Calculated properties

Formula  Symmetry  Theory  Result
Ni3V(PO4)4  Pm  r2SCAN+U  plasma energy ħω_p 0.30 eV; vF,rms 0.91 ×10⁵ m/s; product of electrical resistivity ρ and carrier mean free path λ 555 ×10⁻¹⁶ Ω m²; minimum plasma frequency 0.09 eV; Drude plasma energy (maximum over directions) 0.37 eV; product of bulk resistivity and mean free path (ρ0λ) along the optimal axis 342 ×10⁻¹⁶ Ω m²
Ag3MnSc4  P4/mmm, No. 123  r²SCAN  plasma energy ħω_p 3.80 eV; vF,rms 3.62 ×10⁵ m/s; product of electrical resistivity ρ and carrier mean free path λ 13.6 ×10⁻¹⁶ Ω m²; minimum plasma frequency 1.79 eV; Drude plasma energy (maximum over directions) 4.48 eV; product of bulk resistivity and mean free path (ρ0λ) along the optimal axis 10.0 ×10⁻¹⁶ Ω m²
Al2AuY2  C2/m, No. 12  r²SCAN  plasma energy ħω_p 2.68 eV; vF,rms 3.49 ×10⁵ m/s; product of electrical resistivity ρ and carrier mean free path λ 25.6 ×10⁻¹⁶ Ω m²; minimum plasma frequency 1.98 eV; Drude plasma energy (maximum over directions) 3.28 eV; product of bulk resistivity and mean free path (ρ0λ) along the optimal axis 17.8 ×10⁻¹⁶ Ω m²
PdV3  Cmmm, No. 65  r²SCAN  plasma energy ħω_p 3.80 eV; vF,rms 3.03 ×10⁵ m/s; product of electrical resistivity ρ and carrier mean free path λ 11.6 ×10⁻¹⁶ Ω m²; minimum plasma frequency 3.07 eV; Drude plasma energy (maximum over directions) 4.22 eV; product of bulk resistivity and mean free path (ρ0λ) along the optimal axis 9.16 ×10⁻¹⁶ Ω m²
Mg4RhAu  C2/m  r²SCAN  plasma energy ħω_p 5.63 eV; vF,rms 8.45 ×10⁵ m/s; product of electrical resistivity ρ and carrier mean free path λ 13.6 ×10⁻¹⁶ Ω m²; minimum plasma frequency 5.11 eV; Drude plasma energy (maximum over directions) 6.35 eV; product of bulk resistivity and mean free path (ρ0λ) along the optimal axis 10.7 ×10⁻¹⁶ Ω m²
ScNiAl4  Pmma  r²SCAN  plasma energy ħω_p 3.29 eV; vF,rms 3.41 ×10⁵ m/s; product of electrical resistivity ρ and carrier mean free path λ 17.5 ×10⁻¹⁶ Ω m²; minimum plasma frequency 2.97 eV; Drude plasma energy (maximum over directions) 3.51 eV; product of bulk resistivity and mean free path (ρ0λ) along the optimal axis 15.2 ×10⁻¹⁶ Ω m²
B2HfV  Amm2, No. 38  r²SCAN  plasma energy ħω_p 3.52 eV; vF,rms 3.80 ×10⁵ m/s; product of electrical resistivity ρ and carrier mean free path λ 15.5 ×10⁻¹⁶ Ω m²; minimum plasma frequency 2.62 eV; Drude plasma energy (maximum over directions) 4.77 eV; product of bulk resistivity and mean free path (ρ0λ) along the optimal axis 8.93 ×10⁻¹⁶ Ω m²
As4Ir3PtSr2  P-4m2, No. 115  r²SCAN  plasma energy ħω_p 3.24 eV; vF,rms 4.14 ×10⁵ m/s; product of electrical resistivity ρ and carrier mean free path λ 20.9 ×10⁻¹⁶ Ω m²; minimum plasma frequency 1.80 eV; Drude plasma energy (maximum over directions) 3.76 eV; product of bulk resistivity and mean free path (ρ0λ) along the optimal axis 15.7 ×10⁻¹⁶ Ω m²
AlAs2Ni9  P4/mmm, No. 123  r²SCAN  plasma energy ħω_p 2.34 eV; vF,rms 2.38 ×10⁵ m/s; product of electrical resistivity ρ and carrier mean free path λ 23.3 ×10⁻¹⁶ Ω m²; minimum plasma frequency 1.89 eV; Drude plasma energy (maximum over directions) 2.53 eV; product of bulk resistivity and mean free path (ρ0λ) along the optimal axis 20.4 ×10⁻¹⁶ Ω m²
Co2RuZr3  Cmmm, No. 65  r²SCAN  plasma energy ħω_p 4.51 eV; vF,rms 5.08 ×10⁵ m/s; product of electrical resistivity ρ and carrier mean free path λ 13.0 ×10⁻¹⁶ Ω m²; minimum plasma frequency 4.00 eV; Drude plasma energy (maximum over directions) 4.75 eV; product of bulk resistivity and mean free path (ρ0λ) along the optimal axis 11.7 ×10⁻¹⁶ Ω m²
CP2V4  P-62m, No. 189  r²SCAN  plasma energy ħω_p 2.30 eV; vF,rms 1.86 ×10⁵ m/s; product of electrical resistivity ρ and carrier mean free path λ 18.8 ×10⁻¹⁶ Ω m²; minimum plasma frequency 1.90 eV; Drude plasma energy (maximum over directions) 2.94 eV; product of bulk resistivity and mean free path (ρ0λ) along the optimal axis 11.5 ×10⁻¹⁶ Ω m²
C4Cr4U  I4/m, No. 87  r²SCAN  plasma energy ħω_p 1.74 eV; vF,rms 1.91 ×10⁵ m/s; product of electrical resistivity ρ and carrier mean free path λ 33.3 ×10⁻¹⁶ Ω m²; minimum plasma frequency 1.64 eV; Drude plasma energy (maximum over directions) 1.79 eV; product of bulk resistivity and mean free path (ρ0λ) along the optimal axis 33.0 ×10⁻¹⁶ Ω m²
UBi2  P4/nmm  r2SCAN+rVV10  plasma energy ħω_p 2.82 eV; vF,rms 3.89 ×10⁵ m/s; product of electrical resistivity ρ and carrier mean free path λ 28.0 ×10⁻¹⁶ Ω m²; minimum plasma frequency 1.40 eV; Drude plasma energy (maximum over directions) 3.31 eV; product of bulk resistivity and mean free path (ρ0λ) along the optimal axis 20.8 ×10⁻¹⁶ Ω m²
Sc2Ru  I4/mmm  r²SCAN  plasma energy ħω_p 1.24 eV; vF,rms 3.27 ×10⁵ m/s; product of electrical resistivity ρ and carrier mean free path λ 114 ×10⁻¹⁶ Ω m²; minimum plasma frequency 0.82 eV; Drude plasma energy (maximum over directions) 1.81 eV; product of bulk resistivity and mean free path (ρ0λ) along the optimal axis 55.6 ×10⁻¹⁶ Ω m²
AuB2Nb4S  P-6m2, No. 187  r²SCAN  plasma energy ħω_p 3.85 eV; vF,rms 4.30 ×10⁵ m/s; product of electrical resistivity ρ and carrier mean free path λ 15.9 ×10⁻¹⁶ Ω m²; minimum plasma frequency 3.40 eV; Drude plasma energy (maximum over directions) 4.06 eV; product of bulk resistivity and mean free path (ρ0λ) along the optimal axis 14.3 ×10⁻¹⁶ Ω m²
α-BiLi  -  r²SCAN  plasma energy ħω_p 8.72 eV; vF,rms 15.0 ×10⁵ m/s; product of electrical resistivity ρ and carrier mean free path λ 10.1 ×10⁻¹⁶ Ω m²; minimum plasma frequency 5.59 eV; Drude plasma energy (maximum over directions) 9.92 eV; product of bulk resistivity and mean free path (ρ0λ) along the optimal axis 8.43 ×10⁻¹⁶ Ω m²
Ga2TiZr2  Immm, No. 71  r²SCAN  plasma energy ħω_p 2.14 eV; vF,rms 2.33 ×10⁵ m/s; product of electrical resistivity ρ and carrier mean free path λ 29.1 ×10⁻¹⁶ Ω m²; minimum plasma frequency 1.33 eV; Drude plasma energy (maximum over directions) 2.63 eV; product of bulk resistivity and mean free path (ρ0λ) along the optimal axis 21.0 ×10⁻¹⁶ Ω m²
TiMoZn4  F-43m  r²SCAN  plasma energy ħω_p 2.61 eV; vF,rms 2.97 ×10⁵ m/s; product of electrical resistivity ρ and carrier mean free path λ 22.2 ×10⁻¹⁶ Ω m²
GaRh3Sc4  P4/mmm, No. 123  r²SCAN  plasma energy ħω_p 3.77 eV; vF,rms 5.20 ×10⁵ m/s; product of electrical resistivity ρ and carrier mean free path λ 19.0 ×10⁻¹⁶ Ω m²; minimum plasma frequency 3.76 eV; Drude plasma energy (maximum over directions) 3.80 eV; product of bulk resistivity and mean free path (ρ0λ) along the optimal axis 18.1 ×10⁻¹⁶ Ω m²
AlNi5Sc12  Immm, No. 71  r²SCAN  plasma energy ħω_p 1.82 eV; vF,rms 1.65 ×10⁵ m/s; product of electrical resistivity ρ and carrier mean free path λ 27.5 ×10⁻¹⁶ Ω m²; minimum plasma frequency 1.45 eV; Drude plasma energy (maximum over directions) 2.23 eV; product of bulk resistivity and mean free path (ρ0λ) along the optimal axis 21.1 ×10⁻¹⁶ Ω m²
Al5NiPdZr  I4mm, No. 107  r²SCAN  plasma energy ħω_p 3.88 eV; vF,rms 6.30 ×10⁵ m/s; product of electrical resistivity ρ and carrier mean free path λ 21.6 ×10⁻¹⁶ Ω m²; minimum plasma frequency 2.57 eV; Drude plasma energy (maximum over directions) 4.39 eV; product of bulk resistivity and mean free path (ρ0λ) along the optimal axis 17.1 ×10⁻¹⁶ Ω m²
Ga4Pd6Sr  P-6m2, No. 187  r²SCAN  plasma energy ħω_p 3.90 eV; vF,rms 5.13 ×10⁵ m/s; product of electrical resistivity ρ and carrier mean free path λ 18.5 ×10⁻¹⁶ Ω m²; minimum plasma frequency 3.88 eV; Drude plasma energy (maximum over directions) 3.91 eV; product of bulk resistivity and mean free path (ρ0λ) along the optimal axis 17.6 ×10⁻¹⁶ Ω m²
Al3Mg2Ni  P63/mmc, No. 194  r²SCAN  plasma energy ħω_p 5.18 eV; vF,rms 7.64 ×10⁵ m/s; product of electrical resistivity ρ and carrier mean free path λ 14.9 ×10⁻¹⁶ Ω m²; minimum plasma frequency 4.43 eV; Drude plasma energy (maximum over directions) 5.51 eV; product of bulk resistivity and mean free path (ρ0λ) along the optimal axis 13.8 ×10⁻¹⁶ Ω m²
CrMoPt6  P4/mmm, No. 123  r²SCAN  plasma energy ħω_p 3.89 eV; vF,rms 3.55 ×10⁵ m/s; product of electrical resistivity ρ and carrier mean free path λ 12.9 ×10⁻¹⁶ Ω m²; minimum plasma frequency 2.85 eV; Drude plasma energy (maximum over directions) 4.31 eV; product of bulk resistivity and mean free path (ρ0λ) along the optimal axis 10.6 ×10⁻¹⁶ Ω m²
O6ReSr3  P21/c, No. 14  r²SCAN  plasma energy ħω_p 0.27 eV; vF,rms 0.83 ×10⁵ m/s; product of electrical resistivity ρ and carrier mean free path λ 623 ×10⁻¹⁶ Ω m²; minimum plasma frequency 0.22 eV; Drude plasma energy (maximum over directions) 0.30 eV; product of bulk resistivity and mean free path (ρ0λ) along the optimal axis 535 ×10⁻¹⁶ Ω m²
FeRh4Al3  P4/mmm  r²SCAN  plasma energy ħω_p 2.27 eV; vF,rms 3.22 ×10⁵ m/s; product of electrical resistivity ρ and carrier mean free path λ 35.2 ×10⁻¹⁶ Ω m²; minimum plasma frequency 1.89 eV; Drude plasma energy (maximum over directions) 2.44 eV; product of bulk resistivity and mean free path (ρ0λ) along the optimal axis 31.1 ×10⁻¹⁶ Ω m²
RuV8  I4/mmm, No. 139  r²SCAN  plasma energy ħω_p 5.77 eV; vF,rms 3.60 ×10⁵ m/s; product of electrical resistivity ρ and carrier mean free path λ 5.98 ×10⁻¹⁶ Ω m²; minimum plasma frequency 5.06 eV; Drude plasma energy (maximum over directions) 6.97 eV; product of bulk resistivity and mean free path (ρ0λ) along the optimal axis 3.89 ×10⁻¹⁶ Ω m²
Au2Cu4Sr3  C2/m, No. 12  r²SCAN  plasma energy ħω_p 4.92 eV; vF,rms 7.87 ×10⁵ m/s; product of electrical resistivity ρ and carrier mean free path λ 16.5 ×10⁻¹⁶ Ω m²; minimum plasma frequency 3.84 eV; Drude plasma energy (maximum over directions) 5.43 eV; product of bulk resistivity and mean free path (ρ0λ) along the optimal axis 13.9 ×10⁻¹⁶ Ω m²
Pd2Cu5Au5  C2/m  r²SCAN  plasma energy ħω_p 6.32 eV; vF,rms 9.19 ×10⁵ m/s; product of electrical resistivity ρ and carrier mean free path λ 11.8 ×10⁻¹⁶ Ω m²; minimum plasma frequency 5.55 eV; Drude plasma energy (maximum over directions) 6.94 eV; product of bulk resistivity and mean free path (ρ0λ) along the optimal axis 9.92 ×10⁻¹⁶ Ω m²
Ag3CaY  Cmcm, No. 63  r²SCAN  plasma energy ħω_p 4.31 eV; vF,rms 5.17 ×10⁵ m/s; product of electrical resistivity ρ and carrier mean free path λ 15.2 ×10⁻¹⁶ Ω m²; minimum plasma frequency 3.60 eV; Drude plasma energy (maximum over directions) 5.00 eV; product of bulk resistivity and mean free path (ρ0λ) along the optimal axis 11.6 ×10⁻¹⁶ Ω m²
Co3Fe13  Amm2, No. 38  r²SCAN  plasma energy ħω_p 5.86 eV; vF,rms 5.73 ×10⁵ m/s; product of electrical resistivity ρ and carrier mean free path λ 10.6 ×10⁻¹⁶ Ω m²; minimum plasma frequency 5.85 eV; Drude plasma energy (maximum over directions) 5.88 eV; product of bulk resistivity and mean free path (ρ0λ) along the optimal axis 10.1 ×10⁻¹⁶ Ω m²
Si3Y4Zn  Pmm2, No. 25  r²SCAN  plasma energy ħω_p 2.62 eV; vF,rms 3.53 ×10⁵ m/s; product of electrical resistivity ρ and carrier mean free path λ 27.1 ×10⁻¹⁶ Ω m²; minimum plasma frequency 1.69 eV; Drude plasma energy (maximum over directions) 3.75 eV; product of bulk resistivity and mean free path (ρ0λ) along the optimal axis 13.5 ×10⁻¹⁶ Ω m²